crystal, system, functional, remark, energy of the molecule beside the bond before it reacts (relative to the free gas and the empty glass) [eV]
hydrogenated amorphous silicon carbonitride (SiCN:H) with 39% H (modelled as Si36N22C28H54), "reaction Si-CH3 + NH3 → Si-NH2 + CH4 of one molecule with one Si-CH3 bond, at one 1.85 Å bond picked for a low product, with the attacked Si bonded to 2 N and 2 C, and the leaving C to 3 H and 1 Si at angles of 108°, 110° and 114° to the bond", PBE0-D3(BJ) on r2SCAN+rVV10 geometries, not checked against measurements; the glass is a bond-switching model, -0.32